Relaxed structures from a DFT study of these cases:
- an O vacancy near the interface of amorphous HfO2 on amorphous InGaZnO4
- an O vacancy with added S near the interface of amorphous HfO2 on amorphous InGaZnO4

They can include metastable forms and reference structures, such as a clean host or a free molecule. Learned potentials proposed many of the starting structures, and made any amorphous part.

A periodic cell (Ga20Hf40In20O159SZn20, charge +6), relaxed in HSE06:
260
Lattice="11 0 0 0 11 0 0 0 26.3517" pbc="T T T"
O 7.968 1.12 0.074
O 6.052 8.496 0.183
In 1.664 9.363 0.334
O 4.329 5.837 0.466
O 5.174 0.179 0.567
Ga 0.72 4.355 0.734
O 10.226 5.591 0.785
O 3.393 8.351 0.76
In 9.634 2.048 1.021
Zn 5.144 2.112 1.078
O 0.112 7.947 1.219
O 7.7 9.84 1.522
O 7.117 5.461 1.623
Zn 6.883 7.504 1.649
In 4.803 9.65 1.895
Zn 7.232 0.651 2.045
In 1.848 1.042 2.02
O 0.642 2.817 1.992
O 1.712 5.414 1.969
In 9.668 9.484 1.994
O 0.723 10.27 1.981
Ga 8.932 5.524 2.168
In 3.56 6.618 2.227
O 3.557 2.203 2.275
O 6.518 2.446 2.465
O 8.635 7.425 2.464
Ga 0.61 6.813 2.611
O 9.147 3.71 2.652
O 9.199 0.904 2.772
Zn 2.808 3.856 2.846
Zn 6.059 4.273 2.774
O 5.243 7.797 2.836
O 3.198 10.495 2.944
O 2.006 7.782 3.291
O 5.828 10.913 3.431
O 4.402 4.901 3.455
O 10.359 5.945 3.671
Ga 1.655 9.626 3.654
Zn 4.25 1.067 3.759
In 10.965 3.849 3.802
Zn 8.066 2.498 3.861
O 10.236 9.253 4.034
O 1.202 0.605 4.18
O 1.845 4.037 4.543
In 10.154 0.361 4.645
In 8.978 7.575 4.608
In 5.676 7.295 4.776
O 7.335 6.044 4.929
Ga 6.786 10.42 4.883
O 7.202 8.692 5.04
O 10.145 2.616 5.221
O 6.797 3.192 5.179
O 8.143 0.635 5.31
O 3.807 6.528 5.367
O 3.712 1.956 5.454
O 2.062 9.393 5.493
In 3.557 4.418 5.579
In 1.997 0.634 6.126
Zn 5.475 2.076 6.137
Ga 7.076 4.699 6.14
Ga 2.907 7.907 6.14
O 5.869 0.053 6.379
O 10.951 10.747 6.538
O 9.78 7.542 6.557
O 4.682 8.43 6.721
Zn 0.3 8.806 6.753
Ga 10.615 3.055 6.929
O 5.418 4.898 7.016
Ga 7.798 1.006 7.101
O 1.713 7.429 7.426
O 10.97 4.772 7.45
Ga 4.798 10.08 7.5
O 0.975 1.923 7.618
O 2.982 4.166 7.63
O 8.259 4.893 7.552
Ga 9.676 6.08 7.598
Zn 5.279 6.835 7.641
O 6.496 2.15 7.805
O 9.208 2.175 7.815
O 3.099 10.741 7.754
Zn 1.677 5.579 7.978
O 8.469 10.636 8.136
In 10.433 0.459 8.463
Ga 4.598 4.296 8.734
O 6.853 7.264 8.752
Zn 2.257 2.636 8.851
O 0.473 9.582 8.9
In 7.838 3.387 9.008
In 7.542 9.104 8.995
O 5.704 10.188 9.12
O 4.237 6.173 9.172
Ga 2.277 9.978 9.259
Zn 5.555 1.195 9.43
O 9.942 6.793 9.399
O 4.135 2.607 9.482
O 3.545 8.739 9.861
O 6.186 4.46 9.972
O 1.848 5.526 9.992
Ga 10.722 8.43 10.128
O 7.168 1.862 10.323
Ga 2.875 7.018 10.337
O 2.273 0.297 10.479
O 10.102 0.947 10.453
In 5.903 6.505 10.453
O 9.089 3.919 10.646
O 8.999 9.08 10.61
O 1.578 2.778 10.744
Ga 9.506 5.655 10.725
O 1.266 7.954 10.99
Ga 4.67 9.755 11.024
Ga 1.304 4.451 11.314
O 5.039 0.499 11.353
In 8.346 0.592 11.355
Zn 0.699 0.721 11.523
In 3.431 1.811 11.526
O 6.055 8.456 11.528
Zn 6.311 2.983 11.662
O 7.939 6.365 11.704
O 4.116 6.442 11.842
O 10.775 5.336 12.013
O 4.643 3.41 12.439
In 8.212 8.587 12.485
O 0.376 9.982 12.508
In 9.632 3.219 12.596
O 3.504 9.339 12.62
Ga 1.681 8.727 12.689
O 7.848 2.183 12.899
Ga 3.764 4.937 12.912
S 7.159 5.824 13.019
O 7.813 10.519 13.013
O 2.009 4.262 13.072
Zn 4.864 7.939 13.109
O 10.989 1.761 13.168
O 2.619 1.256 13.415
O 1.818 6.991 13.435
O 9.789 7.745 13.614
O 8.149 4.934 13.683
O 7.039 7.102 13.785
Hf 0.06 6.083 13.988
Zn 10.818 10.793 14.073
Zn 3.185 10.593 14.231
O 10.47 4.111 14.323
Hf 1.516 2.636 14.361
Hf 7.638 0.944 14.648
O 4.174 5.485 14.619
O 1.869 8.992 14.887
O 4.721 8.011 15.019
Hf 2.847 7.228 15.285
O 9.303 10.944 15.267
O 5.911 2.229 15.359
Zn 9.033 8.001 15.39
O 3.195 3.012 15.544
O 0.945 0.316 15.652
O 8.757 2.36 15.676
Hf 5.027 4.002 15.707
O 1.316 5.856 15.653
O 9.761 6.182 15.667
Hf 8.841 4.348 15.809
O 6.568 10.736 15.774
O 4.015 10.42 15.924
O 0.721 2.756 16.267
O 6.939 4.99 16.338
Hf 5.661 9.07 16.496
Hf 10.303 1.248 16.61
O 7.62 8.227 16.666
Hf 5.034 0.918 16.814
Hf 1.249 9.645 16.83
O 10.645 8.167 17.016
O 2.477 7.867 17.16
Hf 0.142 6.143 17.327
Hf 2.324 3.239 17.501
O 4.405 4.121 17.53
O 9.876 4.501 17.478
O 10.568 10.568 17.805
O 5.208 7.557 17.889
Hf 6.737 6.288 18.016
O 3.647 1.769 18.109
O 6.286 1.647 18.158
Hf 9.046 8.89 18.237
O 5.277 10.213 18.167
O 1.633 4.977 18.295
O 2.384 10.245 18.302
O 9.654 1.946 18.365
O 8.078 10.529 18.666
O 1.317 2.233 18.909
O 8.249 7.14 19.026
Hf 3.455 8.421 18.995
Hf 5.372 3.154 19.256
O 6.288 4.954 19.259
O 10.717 6.12 19.324
Hf 10.448 3.638 19.363
Hf 9.851 0.413 19.739
Hf 2.727 0.746 19.745
O 1.567 8.001 19.691
Hf 6.547 0.359 19.887
O 3.668 6.631 20.049
O 9.946 9.083 19.996
O 8.891 4.552 20.281
Hf 1.614 5.992 20.318
O 4.695 1.292 20.391
O 6.97 2.442 20.365
O 0.762 0.045 20.546
O 3.489 9.79 20.517
O 10.084 2.165 20.787
O 4.301 3.826 20.814
O 0.741 4.152 20.852
Hf 9.33 6.482 20.862
O 8.303 0.223 21.045
Hf 0.673 9.116 21.191
O 6.141 9.936 21.434
O 2.459 1.896 21.488
O 0.169 7.028 21.71
Hf 7.706 3.657 21.77
Hf 4.486 5.667 21.784
O 8.081 7.768 21.815
Hf 0.634 2.365 22.02
O 6.489 5.264 22.11
O 2.441 5.881 22.157
Hf 4.265 2.354 22.416
Hf 4.299 9.393 22.371
Hf 8.01 9.714 22.394
O 2.169 8.74 22.556
O 10.169 9.522 22.632
O 8.906 5.423 22.678
O 5.062 7.471 22.682
O 4.206 0.309 22.941
O 6.299 2.538 22.964
O 8.934 2.822 23.187
O 4.134 4.276 23.285
Hf 7.224 6.731 23.45
O 0.656 0.85 23.528
Hf 1.537 7.036 23.51
O 0.561 3.462 23.658
O 8.565 0.067 24.03
O 7.172 8.77 24.048
Hf 9.715 4.423 24.344
O 3.286 2.126 24.398
Hf 10.458 10.432 24.449
Hf 7.519 1.937 24.496
O 0.097 6.056 24.571
O 4.039 9.319 24.556
O 6.173 0.386 24.679
O 2.977 6.445 24.718
O 5.834 6.038 24.825
Hf 4.174 0.302 25.014
O 8.538 6.404 25.037
O 0.656 8.657 24.956
Hf 1.233 2.051 25.111
Hf 3.867 4.434 25.267
O 8.087 3.722 25.356
Hf 4.558 7.515 25.473
Hf 10.137 7.286 25.843
Hf 7.327 10.036 25.796
O 10.624 3.274 25.948
O 9.294 9.218 25.855
O 10.859 0.726 26.011
O 5.374 3.307 25.96
O 2.165 3.739 26.093
O 2.405 0.385 26.224
Zn 6.731 4.833 26.161

A periodic cell (Ga20Hf40In20O159SZn20, charge +5, net moment 1 μB), relaxed in HSE06:
260
Lattice="11 0 0 0 11 0 0 0 26.3517" pbc="T T T"
O 7.956 1.065 0.07
O 6.069 8.402 0.138
In 1.725 9.297 0.278
O 4.372 5.708 0.421
O 5.23 0.082 0.495
Ga 0.795 4.308 0.716
O 3.438 8.26 0.685
O 10.282 5.533 0.764
Zn 5.218 2.025 1.045
In 9.64 2.023 0.978
O 0.178 7.892 1.194
O 7.692 9.771 1.519
Zn 6.926 7.447 1.622
O 7.145 5.387 1.716
In 4.842 9.569 1.829
In 9.704 9.472 1.936
O 0.783 10.214 1.925
In 1.896 0.99 1.96
O 0.714 2.775 1.969
O 1.768 5.353 1.971
Zn 7.28 0.588 2.053
O 3.621 2.142 2.226
Ga 8.987 5.471 2.152
In 3.623 6.547 2.159
O 6.587 2.389 2.437
O 8.694 7.384 2.415
O 9.207 3.638 2.625
Ga 0.669 6.768 2.59
O 9.284 0.799 2.692
O 5.281 7.739 2.811
Zn 2.876 3.779 2.856
O 3.247 10.434 2.882
Zn 6.14 4.189 2.96
O 2.068 7.734 3.258
O 5.85 10.862 3.399
O 4.43 4.849 3.478
O 10.405 5.894 3.636
Ga 1.704 9.577 3.603
Zn 4.271 0.997 3.729
In 0.035 3.808 3.762
Zn 8.13 2.455 3.861
O 10.284 9.227 3.984
O 1.268 0.571 4.126
In 10.221 0.33 4.592
O 1.899 3.962 4.552
In 9.021 7.561 4.562
In 5.716 7.315 4.77
Ga 6.834 10.423 4.846
O 7.373 6.062 4.926
O 7.263 8.702 5.011
O 6.784 3.273 5.077
O 8.18 0.69 5.221
O 10.196 2.591 5.184
O 3.763 1.891 5.428
O 3.849 6.531 5.358
O 2.089 9.366 5.455
In 3.587 4.446 5.588
In 2.049 0.614 6.092
Zn 5.523 2.09 6.098
Ga 7.119 4.721 6.144
Ga 2.948 7.904 6.131
O 5.941 0.064 6.347
O 9.846 7.536 6.501
O 0.004 10.767 6.494
O 4.733 8.434 6.684
Zn 0.346 8.816 6.714
Ga 10.704 3.054 6.881
Ga 7.879 1.028 7.04
O 5.468 4.91 7.021
O 0.063 4.772 7.383
O 1.773 7.434 7.433
O 8.346 4.877 7.515
Ga 4.864 10.085 7.465
O 1.051 1.925 7.594
Ga 9.762 6.076 7.557
O 6.59 2.18 7.741
O 3.049 4.204 7.652
Zn 5.3 6.856 7.667
O 3.154 10.71 7.721
O 9.293 2.18 7.772
Zn 1.72 5.6 8.046
O 8.563 10.64 8.021
In 10.5 0.481 8.452
O 6.923 7.282 8.656
Zn 2.32 2.664 8.832
Ga 4.687 4.3 8.752
O 0.532 9.61 8.838
In 7.635 9.108 8.881
In 7.953 3.373 9.003
O 5.794 10.181 9.063
Ga 2.337 9.952 9.236
O 4.389 6.164 9.26
O 10.124 6.78 9.315
Zn 5.658 1.175 9.387
O 4.218 2.578 9.434
O 3.606 8.719 9.844
O 6.286 4.398 9.957
Ga 10.765 8.433 10.033
O 1.963 5.503 10.051
O 7.269 1.818 10.295
O 2.317 0.286 10.445
Ga 2.995 6.991 10.395
O 10.147 1.021 10.452
In 6.162 6.466 10.459
O 9.068 9.209 10.513
O 9.202 3.969 10.6
O 1.653 2.78 10.738
Ga 9.547 5.747 10.73
O 1.306 7.998 10.936
Ga 4.708 9.724 11.02
O 5.109 0.464 11.304
In 8.407 0.503 11.351
Ga 1.355 4.44 11.379
O 8.091 6.628 11.367
Zn 0.753 0.775 11.493
In 3.513 1.788 11.455
Zn 6.369 2.962 11.618
O 6.036 8.436 11.552
O 4.132 6.395 11.922
O 10.856 5.372 12.03
In 8.155 8.503 12.331
O 4.682 3.391 12.391
In 9.637 3.218 12.522
O 0.413 10.067 12.511
Ga 1.656 8.735 12.637
O 3.505 9.281 12.587
O 7.87 2.156 12.888
Ga 3.783 4.879 12.961
O 7.875 10.455 13.028
O 2.06 4.12 13.142
Zn 4.863 7.876 13.113
O 0.088 1.921 13.212
S 7.04 5.58 13.294
O 2.809 1.117 13.363
O 1.704 7.029 13.45
O 9.705 7.812 13.654
O 7.035 6.992 13.852
Hf 10.88 6.189 14.009
O 9.675 4.499 14.136
Zn 10.788 10.809 14.075
Zn 3.258 10.441 14.207
Hf 1.744 2.404 14.382
O 6.877 4.632 14.468
Hf 7.621 1.005 14.673
O 4.056 5.446 14.714
O 1.819 9.052 14.88
O 4.648 8.076 15.017
O 9.326 0.098 15.27
Hf 2.761 7.27 15.297
Zn 8.704 7.957 15.298
O 5.953 2.328 15.408
O 0.982 0.464 15.601
O 1.175 5.926 15.644
O 8.718 2.448 15.726
O 3.391 2.759 15.711
Hf 5.126 4.119 15.801
O 9.591 6.282 15.815
O 6.431 10.851 15.777
Hf 8.646 4.434 15.946
O 3.913 10.488 15.996
O 0.763 2.924 16.131
Hf 5.559 9.162 16.534
Hf 10.318 1.412 16.604
Hf 4.84 1.122 16.704
O 7.525 8.388 16.681
Hf 1.208 9.723 16.818
O 6.872 4.992 16.905
O 10.657 8.236 17.106
O 2.447 7.981 17.152
Hf 0.088 6.225 17.346
O 9.952 4.464 17.448
Hf 2.253 3.346 17.518
O 4.357 4.199 17.607
O 10.512 10.688 17.743
O 5.059 7.574 17.825
O 6.072 1.63 18.156
O 3.517 1.883 18.218
Hf 8.992 8.92 18.21
O 1.678 5.142 18.335
O 5.106 10.134 18.317
O 2.252 10.352 18.334
O 9.497 1.978 18.355
Hf 6.509 6.359 18.361
O 7.989 10.543 18.666
O 1.112 2.369 18.826
Hf 3.508 8.64 19.039
O 8.134 7.253 19.104
Hf 5.201 3.172 19.323
O 10.576 6.132 19.327
Hf 10.241 3.65 19.362
Hf 9.723 0.436 19.715
O 5.777 5.228 19.708
O 1.675 7.904 19.742
Hf 2.596 0.833 19.796
Hf 6.422 0.347 19.867
O 9.987 9.164 19.93
O 8.661 4.628 20.197
O 6.87 2.518 20.3
Hf 1.406 5.923 20.337
O 4.611 1.349 20.432
O 0.615 0.182 20.599
O 4.299 7.561 20.553
O 3.171 9.996 20.601
O 9.849 2.216 20.807
O 4.062 3.843 20.827
O 0.528 4.155 20.873
Hf 9.249 6.482 20.915
O 8.182 0.236 21.036
Hf 0.725 9.166 21.135
O 6.065 9.9 21.415
O 2.332 1.969 21.503
Hf 4.644 5.729 21.651
O 0.13 7.024 21.694
Hf 7.704 3.588 21.788
O 8.034 7.761 21.851
Hf 0.471 2.283 22.019
O 2.548 5.987 21.965
O 6.541 5.225 22.206
Hf 4.243 9.252 22.286
Hf 4.189 2.358 22.41
Hf 7.965 9.726 22.407
O 2.118 8.709 22.576
O 10.149 9.53 22.581
O 8.955 5.36 22.668
O 4.129 0.235 22.876
O 6.265 2.506 22.923
O 5.097 7.373 23.047
O 4.175 4.307 23.243
O 8.884 2.786 23.263
O 0.629 0.807 23.507
Hf 7.24 6.695 23.536
Hf 1.569 6.974 23.467
O 0.533 3.41 23.631
O 8.556 0.043 24.037
O 7.231 8.741 24.08
O 3.303 2.112 24.355
Hf 9.719 4.394 24.387
Hf 10.435 10.388 24.433
O 0.127 6.01 24.543
O 4.025 9.262 24.498
O 6.171 0.323 24.606
Hf 7.423 1.96 24.556
O 2.972 6.357 24.697
Hf 4.18 0.23 24.919
O 5.931 5.89 24.903
O 0.664 8.602 24.92
Hf 1.244 2.011 25.081
O 8.597 6.348 25.051
Hf 3.947 4.338 25.214
Hf 4.608 7.425 25.332
O 8.142 3.679 25.471
O 5.491 3.118 25.83
Hf 10.196 7.251 25.839
Hf 7.311 10.004 25.797
O 10.679 3.233 25.939
O 9.32 9.183 25.883
O 10.868 0.692 25.986
O 2.212 3.683 26.046
O 2.428 0.344 26.162
Zn 6.732 4.734 26.284

A periodic cell (Ga20Hf40In20O160Zn20), relaxed in r2SCAN:
260
Lattice="11 0 0 0 11 0 0 0 26.3517" pbc="T T T"
O 7.918 1.049 0.052
O 6.071 8.353 0.089
In 1.737 9.254 0.254
O 4.38 5.66 0.392
O 5.204 0.051 0.454
Ga 0.789 4.3 0.7
O 10.242 5.491 0.711
O 3.457 8.217 0.661
In 9.602 2.048 0.976
Zn 5.243 1.998 1.052
O 0.232 7.837 1.139
O 7.617 9.768 1.511
Zn 6.957 7.496 1.632
O 7.15 5.414 1.735
In 4.841 9.567 1.843
O 0.685 2.763 1.929
O 1.775 5.34 1.937
In 9.691 9.505 1.906
O 0.771 10.199 1.855
In 1.875 0.978 1.956
Zn 7.299 0.592 2.091
Ga 8.993 5.474 2.15
O 3.634 2.116 2.189
In 3.659 6.53 2.179
O 8.759 7.427 2.326
O 6.644 2.413 2.379
O 9.313 0.706 2.628
O 9.202 3.618 2.623
Ga 0.699 6.764 2.577
Zn 2.915 3.755 2.846
O 5.324 7.747 2.794
O 3.216 10.408 2.875
Zn 6.192 4.19 3.028
O 2.077 7.748 3.229
O 4.451 4.862 3.402
O 5.832 10.892 3.381
O 10.404 5.893 3.594
Ga 1.633 9.565 3.629
Zn 4.22 0.962 3.759
In 0.057 3.805 3.769
Zn 8.143 2.495 3.93
O 10.402 9.221 3.947
O 1.259 0.573 4.093
O 1.937 3.949 4.518
In 9.086 7.574 4.545
In 10.217 0.34 4.606
O 7.455 6.074 4.838
In 5.747 7.34 4.793
Ga 6.844 10.464 4.828
O 7.331 8.75 4.911
O 6.74 3.339 5.044
O 8.177 0.764 5.183
O 10.181 2.583 5.175
O 3.801 6.589 5.252
O 3.746 1.854 5.421
O 2.071 9.366 5.488
In 3.642 4.489 5.571
In 2.045 0.635 6.121
Zn 5.486 2.153 6.135
Ga 7.154 4.783 6.12
Ga 2.981 7.919 6.184
O 5.984 0.134 6.322
O 9.961 7.546 6.456
O 0.001 10.836 6.509
O 4.768 8.497 6.667
Zn 0.381 8.886 6.738
Ga 10.722 3.033 6.888
O 5.533 5.072 7.012
Ga 7.869 1.034 7.058
O 0.151 4.775 7.216
O 8.392 4.912 7.483
Ga 9.842 6.067 7.495
O 1.833 7.459 7.525
Ga 4.924 10.15 7.474
O 3.098 4.232 7.648
O 1.064 1.945 7.667
Zn 5.534 7.01 7.688
O 3.215 10.796 7.738
O 6.603 2.238 7.763
O 9.299 2.208 7.8
O 8.617 10.636 7.962
Zn 1.739 5.606 8.052
In 10.486 0.5 8.573
Ga 4.697 4.452 8.73
O 7.043 7.483 8.75
O 0.653 9.632 8.776
Zn 2.338 2.755 8.866
In 7.986 3.448 9.024
O 5.83 10.373 9.036
O 4.468 6.319 9.201
O 10.324 6.584 9.242
In 7.701 9.333 9.242
Ga 2.432 10.015 9.246
Zn 5.644 1.291 9.441
O 4.238 2.719 9.536
O 6.304 4.588 9.896
Ga 0.012 8.237 9.851
O 3.735 8.827 9.86
O 2.147 5.471 10.025
Ga 3.12 7.04 10.35
O 9.475 8.985 10.443
O 2.242 0.305 10.502
O 7.157 2.137 10.482
In 6.22 6.626 10.534
O 9.974 1.139 10.598
O 9.279 4.018 10.602
O 1.589 2.823 10.743
Ga 9.514 5.821 10.762
O 1.512 7.996 10.876
Ga 4.707 9.751 11.191
In 7.975 0.386 11.298
Ga 1.295 4.514 11.308
O 5.076 0.517 11.351
Zn 6.058 3.349 11.445
O 8.114 6.731 11.404
Zn 0.604 0.608 11.492
In 3.432 1.808 11.497
O 6.061 8.509 11.636
O 10.958 5.643 11.907
O 4.213 6.472 11.919
In 9.619 2.853 12.334
In 8.383 8.683 12.259
O 4.526 3.491 12.481
Ga 1.732 8.698 12.606
O 0.459 9.992 12.606
O 3.555 9.273 12.7
Ga 3.663 5.044 12.96
O 8.13 1.562 13.059
O 1.951 4.229 13.136
O 0.181 1.771 13.239
Zn 5.153 7.81 13.278
O 2.871 1.132 13.445
O 7.205 5.63 13.435
O 1.771 7.048 13.478
O 9.757 7.717 13.606
O 9.785 4.335 13.914
Hf 10.882 6.141 13.923
O 7.725 9.714 14.002
O 6.78 6.817 14.112
O 6.89 4.422 14.227
Zn 0.009 10.811 14.207
Hf 1.756 2.505 14.303
Zn 3.262 10.438 14.287
O 3.984 5.545 14.722
Hf 7.836 0.623 14.838
Zn 8.307 7.924 15.013
O 1.799 9.104 14.972
O 4.63 8.178 15.126
Hf 2.762 7.315 15.332
O 5.977 2.394 15.391
O 9.591 10.987 15.494
Hf 8.604 4.334 15.606
O 8.841 2.351 15.733
O 3.385 2.808 15.676
Hf 5.211 4.206 15.656
O 1.16 5.973 15.661
O 9.513 6.2 15.685
O 1.102 0.516 15.807
O 0.774 3.062 16
O 3.97 10.581 16.063
O 6.463 10.952 16.148
Hf 4.836 1.28 16.633
Hf 5.548 9.215 16.639
O 6.88 5.03 16.734
Hf 10.453 1.526 16.755
O 7.455 8.28 16.771
Hf 1.15 9.71 16.887
Hf 10.927 6.128 17.231
O 2.491 8.031 17.205
O 10.644 8.167 17.157
Hf 2.248 3.38 17.416
O 9.812 4.372 17.367
O 4.443 4.156 17.524
O 5.024 7.54 17.863
O 10.515 10.675 17.889
O 5.982 1.598 18.206
Hf 6.541 6.352 18.226
Hf 8.972 8.883 18.162
O 3.432 1.942 18.265
O 1.676 5.137 18.279
O 9.305 1.925 18.413
O 2.257 10.335 18.373
O 0.856 2.339 18.499
O 5.083 10.012 18.548
O 7.936 10.48 18.701
Hf 3.494 8.606 19.04
O 8.139 7.21 19.092
Hf 5.179 3.204 19.281
Hf 10.117 3.629 19.29
O 10.532 6.045 19.276
O 5.765 5.263 19.632
Hf 9.643 0.409 19.733
Hf 2.601 0.773 19.807
O 1.636 7.877 19.759
Hf 6.345 0.288 19.859
O 9.933 9.065 19.961
O 8.594 4.629 20.193
O 6.823 2.533 20.299
Hf 1.36 5.877 20.253
O 4.57 1.313 20.457
O 0.566 0.185 20.602
O 4.257 7.56 20.607
O 3.092 9.967 20.651
O 9.755 2.22 20.838
O 4.039 3.844 20.795
O 0.515 4.072 20.76
Hf 9.213 6.486 20.867
O 8.104 0.221 21.064
Hf 0.687 9.143 21.115
O 2.288 1.99 21.444
O 6.01 9.863 21.465
Hf 4.624 5.721 21.597
O 0.087 6.966 21.67
Hf 7.688 3.553 21.779
O 7.989 7.739 21.837
O 2.505 5.927 21.909
Hf 0.421 2.276 21.98
O 6.509 5.196 22.172
Hf 4.201 9.211 22.296
Hf 4.157 2.346 22.379
Hf 7.93 9.705 22.416
O 2.07 8.656 22.585
O 10.117 9.506 22.573
O 8.927 5.338 22.657
O 4.057 0.218 22.863
O 6.209 2.493 22.912
O 5.071 7.337 23.056
O 4.144 4.299 23.212
O 8.813 2.774 23.323
Hf 1.536 6.905 23.416
O 0.606 0.79 23.476
Hf 7.219 6.661 23.513
O 0.492 3.41 23.582
O 8.525 0.002 24.039
O 7.202 8.705 24.077
O 3.284 2.117 24.325
Hf 9.668 4.397 24.41
Hf 10.408 10.371 24.426
O 0.094 5.992 24.533
O 3.999 9.239 24.495
O 6.137 0.306 24.566
Hf 7.332 1.994 24.6
O 2.947 6.32 24.667
Hf 4.143 0.219 24.9
O 5.914 5.823 24.87
O 0.622 8.586 24.892
O 8.566 6.337 25.033
Hf 1.208 1.996 25.051
Hf 3.943 4.302 25.183
Hf 4.599 7.384 25.317
O 8.114 3.689 25.543
O 5.51 3.048 25.772
Hf 10.175 7.247 25.837
Hf 7.267 9.996 25.785
O 10.669 3.222 25.9
O 9.29 9.177 25.9
O 10.826 0.695 25.951
O 2.195 3.674 26.004
O 2.397 0.343 26.109
Zn 6.684 4.753 26.335
